Simulation summary

With PBE, we obtain for ordered Mg₀.₅Zn₀.₅Se (P6₃mc) an E_form of -1.0 eV atom⁻¹.

Calculations on Hf₃C₂N (Immm) with SCAN (remark: doubtful: it includes the strain energy of another functional's geometry) yield an E_form of -1.5 eV atom⁻¹.

Calculations on Hg2SiO4 (Fddd) with LAK (remark: doubtful: it includes the strain energy of another functional's geometry) yield an E_form of -1.5 eV atom⁻¹.

With PBE, we obtain for Au₃Al₂GaTe₆ (Cm) (remark: doubtful: it includes the strain energy of another functional's geometry) an E_form of -0.2 eV atom⁻¹.

Calculations on a sheet of B2CTe (R3m) (1 layer) with LDA (remark: doubtful: it includes the strain energy of another functional's geometry) yield an E_form of 0.8 eV atom⁻¹.

Calculations on Ta₂NbVO₁₀ (Pm) with revPBE yield an E_form of -2.5 eV atom⁻¹.

Calculations on AlIn₂Ga₃N₆ (Cm) with LDA (remark: doubtful: it includes the strain energy of another functional's geometry) yield an E_form of -0.6 eV atom⁻¹.

Calculations on a 2D slab of ZrTi₂SnTe₈ (P2/m) (1L) with PBE+D3(BJ) yield an E_form of -0.4 eV atom⁻¹.

With r2SCAN, we obtain for Nb₃MoCN₂ (I4mm) an E_form of -0.8 eV atom⁻¹.

Calculations on In₂SbAsSeTe₅ (Pm) with LDA (remark: doubtful: it includes the strain energy of another functional's geometry) yield an E_form of -0.2 eV atom⁻¹.

With rVV10, we obtain for Sn₂SbGaTe₅ (P3m1) an E_form of -0.2 eV atom⁻¹.

With PBEsol, we obtain for ordered Li₂Si₀.₅Ge₀.₅O₃ (Cm) an E_form of -2.3 eV atom⁻¹.

Calculations on Pd2Pt4Ge3 (Amm2) with PET-OMat-S (machine-learned potential) yield an E_form of -0.4 eV atom⁻¹.

Calculations on BaSrTi2Te6 (P-6m2) with PBE yield an E_form of -1.0 eV atom⁻¹.

Calculations on HfSnS2Se2 (P2/m) with LDA (remark: doubtful: it includes the strain energy of another functional's geometry) yield an E_form of -0.9 eV atom⁻¹.

Calculations on Fe₄Co (C2/c) with r2SCAN (remark: doubtful: it includes the strain energy of another functional's geometry) yield an E_form of 0.6 eV atom⁻¹.

With MACE-MPA-0 (machine-learned potential), we obtain for ordered Mg₀.₂₅Cd₀.₇₅O (Amm2) an E_form of -1.5 eV atom⁻¹.

Calculations on W₅Mo₂ (C2/m) with PBEsol yield an E_form of 0.0 eV atom⁻¹.

With PBEsol, we obtain for CdBiO₂Br (P2₁/m) an E_form of -1.2 eV atom⁻¹.

Calculations on TiSnSe₄ (P3̄m1) with PBE+D3(BJ) yield an E_form of -0.7 eV atom⁻¹.

With r2SCAN, we obtain for wurtzite HgS (P6₃mc) (remark: doubtful: it includes the strain energy of another functional's geometry) an E_form of -0.3 eV atom⁻¹. Measurements on HgS (P3121) find a formation enthalpy of -58.16 kJ/mol (298 K, red form).

Calculations on Ga₂CS (R3m) with PET-MAD-S 1.6 (machine-learned potential) yield an E_form of -0.2 eV atom⁻¹.

With AM05, we obtain for ordered Mo₀.₅W₀.₅GeSi (I4₁md) (remark: doubtful: it includes the strain energy of another functional's geometry) an E_form of -0.3 eV atom⁻¹.

With r2SCAN+rVV10, we obtain for LaI (P63/mmc) an E_form of -1.5 eV atom⁻¹.

With rSCAN, we obtain for a sheet of ZrSn2SeS5 (remark: doubtful: it includes the strain energy of another functional's geometry) an E_form of -0.9 eV atom⁻¹.

With PET-OMat-S+D3(BJ) (machine-learned potential), we obtain for In₃Al₃As₂PBi₃ (Cm) an E_form of 0.0 eV atom⁻¹.

Calculations on ZrNb2C3 (Immm) with PBE yield an E_form of -0.7 eV atom⁻¹.

Calculations on Li₄H₈O₄Br₃Cl (Pm) with LDA (remark: doubtful: it includes the strain energy of another functional's geometry) yield an E_form of -1.5 eV atom⁻¹.

With PET-OMAD-S+D3(BJ) (machine-learned potential), we obtain for a sheet of WMoS4 (C2/m) (1 layer) an E_form of -0.9 eV atom⁻¹.

Calculations on AgInBi (Imm2) with AM05 (remark: doubtful: it includes the strain energy of another functional's geometry) yield an E_form of 0.1 eV atom⁻¹.

Calculations on In5AlAs4P2 (Pmm2) with PET-OMat-S (machine-learned potential) yield an E_form of -0.3 eV atom⁻¹.

Calculations on AgCuIn₆ (C2/m) with SevenNet-l3i5 (machine-learned potential) yield an E_form of 0.0 eV atom⁻¹.